First-principles data

With HISS, we obtain for a Ge dangling bond (backed by two Si and one Ge) with added SH near the interface of SiO2 on relaxed Si0.25Ge0.75(001) (1.4 Å into the Si0.25Ge0.75 from interface 1) (remark: one site in one model; shallow levels aren't counted; a lower structure may be missing; its depth differs with its charge) a stable charge from the valence band maximum to the conduction band minimum of Si<sub>0.25</sub>Ge<sub>0.75</sub> of 0.00 e.